formula  case  functional  remark  result
(0001)-oriented GaN with an otherwise H-terminated surface and one In in place of the nearest top atom of the same kind that is not bound to the reacting site  reaction CH3* + H* → CH4(g) (recombinative desorption) at two neighbouring top atoms (Ga-CH3 and Ga-H), three out of four top-layer atoms carry H, 1.05 nm² simulation cell  r2SCAN+rVV10  -  transition-state interatomic distance of the C–H bond made in the reaction 1.34 Å; TS bond length of the Ga–C bond that is cleaved 2.20 Å; TS bond length of the Ga–H bond that is cleaved 1.97 Å; lower bound on the imaginary vibrational wavenumber of the transition state 1051 cm⁻¹
TiN (100), bare  reaction Mo(C6H6)2 → C12H11Mo* + H* (by C-H scission, on the surface's metal atoms), 1.16 nm² surface unit cell  r2SCAN+rVV10  -  dTS(C–H) of the bond cleaved in the reaction 1.66 Å; lower bound on the magnitude of the imaginary vibrational frequency at the transition state 530 cm⁻¹; ZPE(TS) − ZPE(separated reactants) -0.16 eV
clean ruthenium (0001) surface  reaction IMe → C5H7N2* + H* (by C-H scission; IMe = 1,3-dimethylimidazol-2-ylidene), 1.01 nm² surface unit cell  r2SCAN+rVV10  -  dTS(C–H) of the bond cleaved in the reaction 1.46 Å; lower bound on the magnitude of the imaginary vibrational frequency at the transition state 998 cm⁻¹; ZPE(TS) − ZPE(separated reactants) -0.15 eV
clean molybdenum (110) surface  reaction Ta(NtBu)(NMe2)3 → C10H26N4Ta* + H* (by C-H scission; Ta(NtBu)(NMe2)3 = (tert-butylimido)tris(dimethylamido)tantalum), 1.12 nm² surface unit cell  r2SCAN+rVV10  crowded by its periodic images  dTS(C–H) of the bond cleaved in the reaction 1.39 Å; lower bound on the magnitude of the imaginary vibrational frequency at the transition state 954 cm⁻¹
clean tungsten (110) surface  reaction SiMe3Cl → C3H8ClSi* + H* (by C-H scission; SiMe3Cl = chlorotrimethylsilane), 1.13 nm² surface unit cell  r2SCAN+rVV10  -  dTS(C–H) of the bond cleaved in the reaction 1.48 Å; lower bound on the magnitude of the imaginary vibrational frequency at the transition state 1129 cm⁻¹; ZPE(TS) − ZPE(separated reactants) -0.17 eV
clean copper (111) surface  reaction HfCp(OMe)3 → C8H13HfO3* + H* (by C-H scission; HfCp(OMe)3 = (cyclopentadienyl)trimethoxohafnium), 0.88 nm² surface unit cell  r2SCAN+rVV10  crowded by its periodic images  dTS(C–H) of the bond cleaved in the reaction 1.66 Å; lower bound on the magnitude of the imaginary vibrational frequency at the transition state 668 cm⁻¹
Si(111) surface with all other surface sites capped by H  reaction CH3* + H* → CH4(g) (recombinative desorption) at two neighbouring top atoms (Si-CH3 and Ge-H), surface cell area 1.15 nm²  r2SCAN+rVV10  -  transition-state interatomic distance of the C–H bond made in the reaction 1.36 Å; TS bond length of the Si–C bond that is cleaved 2.12 Å; TS bond length of the Ge–H bond that is cleaved 1.99 Å; lower bound on the imaginary vibrational wavenumber of the transition state 1202 cm⁻¹
clean platinum (111) surface  reaction HfCpCl3 → C5H4Cl3Hf* + H* (by C-H scission; HfCpCl3 = trichloro(cyclopentadienyl)hafnium), 1.07 nm² surface unit cell  r2SCAN+rVV10  its electronic state is in doubt  dTS(C–H) of the bond cleaved in the reaction 1.52 Å; lower bound on the magnitude of the imaginary vibrational frequency at the transition state 655 cm⁻¹
adsorbate-free Ir(111)  reaction Me* → CH2* + H* (ligand's decomposition on a metal; following CH4 → Me* + H), surface cell area 1.02 nm²  r2SCAN+rVV10  -  TS bond length of the C–H bond that is cleaved 1.52 Å; lower bound on the imaginary vibrational wavenumber of the transition state 735 cm⁻¹
otherwise H-covered GaN(0001)  reaction CH3* + H* → CH4(g) (recombinative desorption) at two neighbouring top atoms (Ga-CH3 and Ga-H), H on three top atoms in four, 1.05 nm² cell  r2SCAN+rVV10  -  transition-state interatomic distance of the C–H bond made in the reaction 1.35 Å; TS bond length of the Ga–C bond that is cleaved 2.19 Å; TS bond length of the Ga–H bond that is cleaved 1.97 Å; lower bound on the imaginary vibrational wavenumber of the transition state 1059 cm⁻¹
bare C54-TiSi2(001) slab  reaction SiMe2(NMe2)2 → C6H17N2Si* + H* (by C-H scission; SiMe2(NMe2)2 = bis(dimethylamino)dimethylsilane), 1.57 nm² surface unit cell  r2SCAN+rVV10  the slab has a lower form  dTS(C–H) of the bond cleaved in the reaction 1.58 Å; lower bound on the magnitude of the imaginary vibrational frequency at the transition state 1066 cm⁻¹
bare CoSi2(111) with the surface stacking sequence Si/Co/Si  reaction SiMe3(NMe2) → C5H14NSi* + H* (by C-H scission; SiMe3(NMe2) = (dimethylamino)trimethylsilane), 1.10 nm² surface unit cell  r2SCAN+rVV10  -  dTS(C–H) of the bond cleaved in the reaction 1.72 Å; lower bound on the magnitude of the imaginary vibrational frequency at the transition state 381 cm⁻¹; ZPE(TS) − ZPE(separated reactants) -0.14 eV
H:GaP(001)-2×2  reaction Zn(CH3)2(g) + H* → ZnCH3* + CH4(g) (exchange with a surface group; the molecule's C atom bonds to the surface group's H atom, and the rest of the molecule stays on the surface) at a surface P atom, one H per dimer, 1.18 nm² cell  r2SCAN+rVV10  -  transition-state interatomic distance of the C–H bond made in the reaction 1.54 Å; TS bond length of the Zn–C bond that is cleaved 2.07 Å; TS bond length of the P–H bond that is cleaved 1.70 Å; lower bound on the imaginary vibrational wavenumber of the transition state 1082 cm⁻¹
bare WC(0001), ending in W  reaction SiMe3(NMe2) → C5H14NSi* + H* (by C-H scission; SiMe3(NMe2) = (dimethylamino)trimethylsilane), 0.88 nm² surface unit cell  r2SCAN+rVV10  -  dTS(C–H) of the bond cleaved in the reaction 1.44 Å; lower bound on the magnitude of the imaginary vibrational frequency at the transition state 1022 cm⁻¹; ZPE(TS) − ZPE(separated reactants) -0.12 eV
H/AlN(0001)  reaction Ga(CH3)3(g) + H* → Ga(CH3)2* + CH4(g) (exchange with a surface group; the molecule's C atom bonds to the surface group's H atom, and the rest of the molecule stays on the surface) at a surface Al atom, three out of four top-layer atoms carry H, 1.00 nm² simulation cell  r2SCAN+rVV10  other bonds change too  transition-state interatomic distance of the C–H bond made in the reaction 1.39 Å; TS bond length of the Ga–C bond that is cleaved 2.22 Å; TS bond length of the Al–H bond that is cleaved 2.04 Å; lower bound on the imaginary vibrational wavenumber of the transition state 1244 cm⁻¹
clean cobalt (0001) surface  reaction Ta(NMe2)5 → C10H29N5Ta* + H* (by C-H scission; Ta(NMe2)5 = pentakis(dimethylamido)tantalum), 0.84 nm² surface unit cell  r2SCAN+rVV10  crowded by its periodic images  dTS(C–H) of the bond cleaved in the reaction 1.67 Å; lower bound on the magnitude of the imaginary vibrational frequency at the transition state 486 cm⁻¹; ZPE(TS) − ZPE(separated reactants) -0.16 eV
H-precovered Al0.25Ga0.75N(0001), reaction site excepted  reaction CH3* + H* → CH4(g) (recombinative desorption) at two neighbouring top atoms (Ga-CH3 and Ga-H), three out of four top-layer atoms carry H, 1.04 nm² simulation cell  r2SCAN+rVV10  one random arrangement of the alloy  transition-state interatomic distance of the C–H bond made in the reaction 1.35 Å; TS bond length of the Ga–C bond that is cleaved 2.18 Å; TS bond length of the Ga–H bond that is cleaved 1.96 Å; lower bound on the imaginary vibrational wavenumber of the transition state 1050 cm⁻¹